DFT results

crystal, theory, work of separation [J/m²], shortest distance across [Å], interface dipole [eV]
cubic KBr(100) on top of wurtzite-kesterite Ag₂ZnSiS₄(010), r2SCAN+rVV10, 0.296, 2.53, -1.32